GeSSe, sheet, biaxially strained in plane by -1.5% | DFT (LDA) | lowest zone-center optical phonon frequency (negative if imaginary) 120.7 1/cm
LiInO2 (I41/amd), -2% uniaxial strain along [001] | PET-OMAD-S (machine-learned potential) | lowest zone-center optical phonon frequency (negative if imaginary) 126.9 1/cm
wurtzite indium(III) arsenide (P6_3mc, #186), (0001) biaxial strain, ε = -1.5% | DFT-PBE | lowest zone-center optical phonon frequency (negative if imaginary) 38.67 1/cm
grattarolaite (Fe3PO7), (0001) biaxial strain, ε = -1.5% | DFT-PBEsol (remark: not the ground state) | lowest zone-center optical phonon frequency (negative if imaginary) 22.33 1/cm